Simulation summary

We ran r2SCAN meta-GGA on a Zn atom (with a share of the trapped electrons; neighbours O at 1.92, 2.03 and 2.11 Å; nearest metal In at 2.49 Å; 4.28 Å from the defect) at interstitial H (charge -1; as a hydroxyl; nearest metals In at 2.3 Å, In at 2.5 Å, Zn at 2.5 Å, Zn at 2.6 Å and Zn at 2.7 Å) in amorphous In-Ga-Zn-O (In:Ga:Zn = 2:1:3) (remark: not checked against measurements; a learned potential made the glass; metals trap two of the electrons, and in HSE06 such forms are almost never as stable as charge +1; without the cell's charged background, about 0.2 eV higher per unit of positive charge; with the core hole its sign may differ) and found that its initial-state Zn 1s binding-energy shift (relative to its element's mean in the defect-free film) is 0.68 eV and its initial-state Zn 1s binding-energy shift (relative to the same atom without the defect) is 0.55 eV.

We ran r2SCAN meta-GGA on a Zn atom (bonded to 4 O; 2.66 Å from the defect) at interstitial H (charge -1; as a hydroxyl; nearest metals Zn at 2.6 Å, Zn at 2.7 Å, Ga at 2.7 Å, In at 2.8 Å and Ga at 2.9 Å) in amorphous In-Ga-Zn-O (In:Ga:Zn = 1:3:2) (remark: not checked against measurements; a learned potential made the glass; metals trap two of the electrons, and in HSE06 such forms are almost never as stable as charge +1; without the cell's charged background, about 0.2 eV higher per unit of positive charge; with the core hole its sign may differ) and found that its initial-state Zn 1s binding-energy shift (relative to its element's mean in the defect-free film) is -0.24 eV and its initial-state Zn 1s binding-energy shift (relative to the same atom without the defect) is -0.06 eV.

We ran r2SCAN meta-GGA on a Zn atom (neighbours O at 1.95, 1.96, 1.98 and 1.99 Å; nearest metal Zn at 2.81 Å; 2.31 Å from the defect) at interstitial H (charge +1; as a hydroxyl; nearest metals Zn at 2.3 Å, Zn at 2.4 Å, Zn at 2.6 Å, Zn at 2.6 Å and Zn at 2.6 Å) in amorphous In-Zn oxide (In:Zn = 1:2) (remark: not checked against measurements; a learned potential made the glass; without the cell's charged background, about 0.2 eV higher per unit of positive charge; with the core hole its sign may differ) and found that its initial-state Zn 1s binding-energy shift (relative to its element's mean in the defect-free film) is 0.52 eV and its initial-state Zn 1s binding-energy shift (relative to the same atom without the defect) is 0.35 eV.

We ran r2SCAN meta-GGA on a Zn atom (neighbours O at 1.97, 2.00 and 2.06 Å; H at 1.63 Å; nearest metal Zn at 2.89 Å; 1.63 Å from the defect) at an O vacancy with one H 3.4 Å away (charge -1; as H on metal; the missing O was bonded to 4 Zn; the metals nearest to the vacant site are In at 1.8 Å, Zn at 1.9 Å, Zn at 1.9 Å, Zn at 2.7 Å and Zn at 3.1 Å) in amorphous oxide of In and Zn in the atomic ratio 1:3 (remark: not checked against measurements; a learned potential made the glass; it may ionize in a larger cell; metals trap two of the electrons, and in HSE06 such forms are almost never as stable as charge +1; without the cell's charged background, about 0.2 eV higher per unit of positive charge; with the core hole its sign may differ) and found that its initial-state Zn 1s binding-energy shift (relative to its element's mean in the defect-free film) is 0.56 eV and its initial-state Zn 1s binding-energy shift (relative to the same atom without the defect) is 0.87 eV.

We ran r2SCAN meta-GGA on a Zn atom (bonded to 4 O; 3.52 Å from the defect) at interstitial H (charge -1; as H on metal; nearest metals Zn at 1.6 Å, Ga at 1.8 Å, Zn at 2.4 Å, Ga at 3.0 Å and Zn at 3.1 Å) in amorphous Ga-Zn oxide (Ga:Zn = 1:1) (remark: not checked against measurements; a learned potential made the glass; usually not the lowest form at this charge; without the cell's charged background, about 0.2 eV higher per unit of positive charge; with the core hole its sign may differ) and found that its initial-state Zn 1s binding-energy shift (relative to its element's mean in the defect-free film) is -0.07 eV and its initial-state Zn 1s binding-energy shift (relative to the same atom without the defect) is -0.30 eV.

We ran r2SCAN meta-GGA on a Zn atom (bonded to 4 O; to 5 O without the defect; 2.40 Å from the defect) at an O vacancy holding two H (charge 0; as two H on metals; the missing O was bonded to 1 In, 1 Ga and 2 Zn; nearest metals Ga at 1.6 Å, Zn at 1.9 Å, In at 2.5 Å, Zn at 2.7 Å and Zn at 3.4 Å) in amorphous In-Ga-Zn-O (In:Ga:Zn = 4:2:3) (remark: not checked against measurements; a learned potential made the glass; with the core hole its sign may differ) and found that its initial-state Zn 1s binding-energy shift (relative to its element's mean in the defect-free film) is -0.30 eV and its initial-state Zn 1s binding-energy shift (relative to the same atom without the defect) is -0.17 eV.

When a Zn atom (bonded to 4 O; 2.90 Å from the defect) at an O vacancy holding one H (charge +1; as H on metal; the missing O was bonded to 4 Zn; nearest metals Zn at 2.0 Å, Zn at 2.0 Å, Zn at 2.9 Å, Zn at 2.9 Å and Zn at 3.3 Å) in amorphous In-Ga-Zn-O (In:Ga:Zn = 1:3:6) is calculated with r2SCAN meta-GGA (remark: not checked against measurements; a learned potential made the glass; without the cell's charged background, about 0.2 eV higher per unit of positive charge; with the core hole its sign may differ), the initial-state Zn 1s binding-energy shift (relative to its element's mean in the defect-free film) is 0.76 eV and the initial-state Zn 1s binding-energy shift (relative to the same atom without the defect) is 0.44 eV.

We ran r2SCAN meta-GGA on a Zn atom (bonded to 4 O; 3.71 Å from the defect) at interstitial H (charge -1; as a hydroxyl; nearest metals In at 2.6 Å, In at 2.7 Å, In at 2.7 Å, In at 3.0 Å and In at 3.1 Å) in amorphous In-Zn oxide (In:Zn = 5:1) (remark: not checked against measurements; a learned potential made the glass; it may ionize in a larger cell; metals trap two of the electrons, and in HSE06 such forms are almost never as stable as charge +1; includes a lasting rearrangement of the glass; without the cell's charged background, about 0.2 eV higher per unit of positive charge; with the core hole its sign may differ) and found that its initial-state Zn 1s binding-energy shift (relative to its element's mean in the defect-free film) is 0.07 eV and its initial-state Zn 1s binding-energy shift (relative to the same atom without the defect) is -0.09 eV.

When a Zn atom (bonded to 4 O; 3.72 Å from the defect) at an O vacancy with one H 3.7 Å away (charge -1; as H on metal; the missing O was bonded to 1 In and 2 Zn; the metals nearest to the vacant site are Zn at 1.7 Å, In at 1.8 Å, Zn at 1.8 Å, Zn at 3.0 Å and In at 3.4 Å) in amorphous oxide of In and Zn in the atomic ratio 2:1 is calculated with r2SCAN meta-GGA (remark: not checked against measurements; a learned potential made the glass; it may ionize in a larger cell; metals trap two of the electrons, and in HSE06 such forms are almost never as stable as charge +1; without the cell's charged background, about 0.2 eV higher per unit of positive charge; with the core hole its sign may differ), the initial-state Zn 1s binding-energy shift (relative to its element's mean in the defect-free film) is 0.11 eV and the initial-state Zn 1s binding-energy shift (relative to the same atom without the defect) is 0.12 eV.

When a Zn atom (bonded to 4 O; 2.67 Å from the defect) at interstitial H (charge -1; as a hydroxyl; nearest metals Ga at 2.5 Å, Zn at 2.6 Å, Ga at 2.7 Å, Zn at 2.7 Å and Zn at 2.7 Å) in amorphous oxide of Ga and Zn in the atomic ratio 1:2 is calculated with r2SCAN meta-GGA (remark: not checked against measurements; a learned potential made the glass; metals trap two of the electrons, and in HSE06 such forms are almost never as stable as charge +1; without the cell's charged background, about 0.2 eV higher per unit of positive charge; with the core hole its sign may differ), the initial-state Zn 1s binding-energy shift (relative to its element's mean in the defect-free film) is -0.10 eV and the initial-state Zn 1s binding-energy shift (relative to the same atom without the defect) is 0.30 eV.

When a Zn atom (bonded to 4 O; 3.23 Å from the defect) at interstitial H (charge -1; as H on metal; nearest metals Zn at 1.6 Å, Zn at 1.8 Å, Zn at 3.1 Å, Zn at 3.2 Å and Ga at 3.3 Å) in amorphous oxide of Ga and Zn in the atomic ratio 1:5 is calculated with r2SCAN meta-GGA (remark: not checked against measurements; a learned potential made the glass; usually not the lowest form at this charge; without the cell's charged background, about 0.2 eV higher per unit of positive charge; with the core hole its sign may differ), the initial-state Zn 1s binding-energy shift (relative to its element's mean in the defect-free film) is 0.21 eV and the initial-state Zn 1s binding-energy shift (relative to the same atom without the defect) is 0.01 eV.

We ran r2SCAN meta-GGA on a Zn atom (bonded to 5 O; 3.92 Å from the defect) at an O vacancy holding one H (charge +1; as H on metal; the missing O was bonded to 1 Ga and 2 Zn; nearest metals Ga at 1.8 Å, Zn at 2.1 Å, Zn at 2.8 Å, Zn at 3.2 Å and Zn at 3.3 Å) in amorphous In-Ga-Zn oxide (In:Ga:Zn = 1:1:4) (remark: not checked against measurements; a learned potential made the glass; without the cell's charged background, about 0.2 eV higher per unit of positive charge; with the core hole its sign may differ) and found that its initial-state Zn 1s binding-energy shift (relative to its element's mean in the defect-free film) is 0.18 eV and its initial-state Zn 1s binding-energy shift (relative to the same atom without the defect) is 0.05 eV.